According to r2SCAN ΔSCF, Ga_Si-V_C in 4H-SiC [P63mc] (4H polytype, charge -1, on the C site with 4 Si at 1.89 Å and the Si site with 4 C at 1.89 to 1.90 Å, atom: Ga with 3 C at 1.99 to 2.08 Å, part of the defect) (remark: such values missed their lab check, which had only other elements) has a core-level Ga 2p binding-energy shift (relative to Ga on Si's site at charge -1) of 0.21 eV, an initial-state part of the Ga 2p shift (relative to Ga on Si's site at charge -1) of 0.45 eV and a final-state (screening) part of the Ga 2p shift (relative to Ga on Si's site at charge -1) of -0.24 eV.
According to LAK ΔSCF on r2SCAN geometries, a Ga atom (neighbours O at 1.82, 1.83, 1.85 and 1.93 Å; nearest metal In at 3.03 Å; 2.91 Å from the defect) at interstitial H (charge +1; as a hydroxyl; nearest metals Ga at 2.4 Å, Ga at 2.5 Å, Ga at 2.9 Å, Ga at 2.9 Å and In at 3.4 Å) in amorphous indium gallium zinc oxide with an atomic ratio of In:Ga:Zn = 2:3:1 (remark: not checked against measurements; a learned potential made the glass; without the cell's charged background, about 0.2 eV higher per unit of positive charge) has a core-level Ga 2p binding-energy shift (relative to its element's mean in the defect-free film) of 0.13 eV.
At the HSE06 ΔSCF on r2SCAN geometries level, a Ga atom (neighbours O at 1.88, 1.91, 1.96 and 2.21 Å; H at 1.56 Å; nearest metal Ga at 2.79 Å; 1.56 Å from the defect) at interstitial H (charge -1; as H on metal; nearest metals Ga at 1.6 Å, In at 2.1 Å, Ga at 3.0 Å, Ga at 3.1 Å and Ga at 3.4 Å) in amorphous In-Ga oxide (In:Ga = 2:1) (remark: not checked against measurements; a learned potential made the glass; usually not the lowest form at this charge; without the cell's charged background, about 0.2 eV higher per unit of positive charge) shows a core-level Ga 2p binding-energy shift (relative to its element's mean in the defect-free film) of -0.67 eV.
At the LAK ΔSCF on r2SCAN geometries level, the metal atom (of those within 4 Å) whose 1s level changes most at interstitial H (charge +1) in amorphous indium gallium zinc oxide with an atomic ratio of In:Ga:Zn = 2:1:3 (remark: not checked against measurements; a learned potential made the glass; without the cell's charged background, about 0.2 eV higher per unit of positive charge; some sites include a lasting rearrangement of the glass) shows a core-level Ga 2p binding-energy shift (relative to its element's mean in the defect-free film, mean over 4 sites where that is Ga) of 0.15 eV, a core-level Ga 2p binding-energy shift (relative to its element's mean in the defect-free film, lowest of 4 sites where that is Ga) of -0.16 eV, a core-level Ga 2p binding-energy shift (relative to its element's mean in the defect-free film, highest of 4 sites where that is Ga) of 0.35 eV, a core-level In 3d binding-energy shift (relative to its element's mean in the defect-free film, mean over 12 sites where that is In) of 0.21 eV, a core-level In 3d binding-energy shift (relative to its element's mean in the defect-free film, lowest of 12 sites where that is In) of -0.53 eV and a core-level In 3d binding-energy shift (relative to its element's mean in the defect-free film, highest of 12 sites where that is In) of 0.68 eV.